First-principles data

According to harmonic transition-state theory on r2SCAN+rVV10//rev-vdW-DF2, the conversion of adsorbed Ru(acac) into adsorbed Ru(CH3C(O)CHC(CH2)O) and adsorbed H on Ru(10-11) (acac: acetylacetonate) (remark: the same calculation in rev-vdW-DF2 missed its lab check on barriers) has a log10 of the backward rate constant in site⁻¹ s⁻¹ at 300 °C and unit coverages of 6.4. According to harmonic transition-state theory on rev-vdW-DF2, the loss of one N atom from adsorbed N2O to the Ir(111) surface, leaving NO* and N*, at a chlorine precoverage of 7.8 atoms per nm² (cell cross-section 1.03 nm^2) (remark: this method missed its lab check on clean surfaces' barriers; the layer rearranges into a higher form than its reference, and a lower one may exist; the search may have missed a lower arrangement of the layer; an earlier saddle may be higher) has a log10 of the backward rate constant in site⁻¹ s⁻¹ at 300 °C and unit coverages of 1.1. According to harmonic transition-state theory on r2SCAN+rVV10//rev-vdW-DF2, the reaction Rh(EtCp)(chd)* + O* → Rh(cyclo[CH2CHCHCHCHCH])(EtCp)* + OH* on Rh(100) (chd: 1,3-cyclohexadiene) (remark: the same calculation in rev-vdW-DF2 missed its lab check on barriers; an adsorbate's ring lies on the surface, and has nearly left its metal) has a log10 of the backward rate constant in site⁻¹ s⁻¹ at 300 °C and unit coverages of -34.3.